Computed values

r2SCAN predicts that SmNiGa (space group P-62m) (remark: 4f moments left out) has a net moment of 0.00 μB per atom. an independent-particle absorption spectrum (r2SCAN, shifted to HSE06's gap) predicts that strontium tungsten oxide (Sr$_5$W$_3$O$_{14}$) (space group Cc, no. 9) (gap: HSE06, wavelength: 532, thickness: 500) has a computed height of the onset of absorption above the band gap of 0.58 eV, a refractive index at 532 nm of 2.10 and a birefringence at 532 nm of 0.074. r2SCAN gives ScZr2Si2 (space group P4/mbm) an energy of formation of -0.87 eV per atom. r2SCAN gives platinum telluride (PtTe$_5$) (space group P2/m, no. 10) a density of 7.65 g/cm³, an energy above competing phases of 43 meV/atom, a cohesive energy of 3.01 eV/atom and a states at Fermi level of 0.23 per eV per atom. Boltzmann equation in the hybrid HSE06 gives cadmium platinum oxide (CdPt$_3$O$_6$) (space group Cmmm, no. 65) (temperature: 300) a mean lattice thermal conductivity at 300 K by the Boltzmann equation in HSE06 of 44.10 W/(m K), a lattice thermal conductivity in its worst direction at 300 K by the Boltzmann equation in HSE06 of 32.67 W/(m K), a ratio of the best direction's lattice thermal conductivity to the worst's at 300 K by the Boltzmann equation in HSE06 of 1.76, a mean width of the phonons, as a share of their frequency, at 300 K by the Boltzmann equation in HSE06 of 0.47 % and a share of the lattice thermal conductivity that is tunnelling between modes at 300 K by the Boltzmann equation in HSE06 of 0.31 %. HSE06 gives calcium platinum oxide (Ca$_2$PtO$_4$) (space group Cmmm, no. 65) a computed least direct gap of 3.48 eV, a computed band gap with spin-orbit coupling of 3.20 eV, a density of 5.60 g/cm³ and an energy above competing phases of -17 meV/atom. r2SCAN predicts that rubidium cobalt oxide (RbCo$_3$O$_6$) (space group C2/m, no. 12) has a volume of 13.5 Å³ per atom. rev-vdW-DF2 gives InGeTe$_3$ (space group R-3, no. 148) a density of 5.94 g/cm³ and an energy above competing phases of 11 meV/atom. r2SCAN gives ScHf$_3$Zr$_2$ intermetallic (space group P-62m, no. 189) a volume of 22.9 Å³ per atom. G0W0 from HSE06 (with r2SCAN's spin-orbit coupling added) gives strontium indium oxide (SrIn$_2$O$_4$) (space group Pnma, no. 62) (start: HSE06) a least direct gap by G0W0 from HSE06 with spin-orbit coupling of 4.39 eV and an excess of the least direct gap over the band gap by G0W0 from HSE06 with spin-orbit coupling of 0.05 eV. r2SCAN gives titanium vanadium oxide (Ti$_2$V$_2$O$_7$) (space group P-1, no. 2) a bulk modulus of 201 GPa. Boltzmann equation in r2SCAN+rVV10 predicts that Sr3Ge2O7 (space group I4/mmm) has a share of the lattice thermal conductivity that is tunnelling between modes at 300 K by the Boltzmann equation in r2SCAN of 6.00 %, a ratio of the best direction's lattice thermal conductivity to the worst's at 300 K by the Boltzmann equation in r2SCAN of 1.77, a lattice thermal conductivity in its worst direction at 300 K by the Boltzmann equation in r2SCAN of 5.64 W/(m K), a mean width of the phonons, as a share of their frequency, at 300 K by the Boltzmann equation in r2SCAN of 2.30 % and a mean lattice thermal conductivity at 300 K by the Boltzmann equation in r2SCAN of 8.54 W/(m K).